Simulation summary

Mg3Pt2Sn2 (R-3m) by r2SCAN => calculated bandgap energy 0.00 eV
HgPbSe3Sn (Imm2) by LDA => density of states within about 0.2 eV of the Fermi energy 0.223 states/eV per atom
GeS7Sb4 (P-3m1), (0001) biaxial strain, ε = -0.75% by GLLB-SC => effective mass of electrons 0.25 m_e
CdPb4S3Se2 (I4/mmm) by LDA => cell volume per atom 25.5 Å³/atom
LaPtAuZn2 (P4/nmm) by PBEsol => cell volume per atom 19.4 Å³/atom
HgSe3SnZn (P3m1) by PET-OMat-S (machine-learned potential) => cell volume per atom 23.8 Å³/atom
AsU (P6_3/mmc), NiAs-type input structure by r2SCAN+SOC (remark: doubtful: it includes the strain energy of another functional's geometry) => relative energy E_rel (reference: Pm-3m structure) 74.85 meV atom⁻¹
Li4OPb2S5 (Cm), same cell size and shape as Li4Ge2S5O by HSE06 => calculated Eg (direct) 1.376 eV, reciprocal of the direction-averaged inverse hole effective mass 0.816 m_e
CHf3Si (Cmcm), (001)-plane biaxial strain: -2.4%, cell clamped out of plane by r2SCAN => nearest-neighbor distance averaged over all atoms 2.330 Å, distance from hafnium to the closest atom in its first coordination shell 2.243 Å, longest center-to-vertex distance in the Hf coordination polyhedron 2.244 Å
UCoP2 (P4/nmm), +2% uniaxial strain along [001] by HSE06 => calculated bandgap energy 0.00 eV
Ba2O5Sc2 (Pbam), pressurized to 6 GPa by r2SCAN => strong-absorption onset (α = 10 μm⁻¹) 4.822 eV, optical reflectivity at a wavelength of 589 nm 12.92 %, index of refraction n for 589 nm light 2.122, 589 nm extinction coefficient 0.000, index of refraction n for 193 nm light 2.581, 193 nm extinction coefficient 1.121
O6Pb2TiZr (Pmm2), (001) biaxial strain, ε = -0.75% by PBEsol => cell volume per atom 13.6 Å³/atom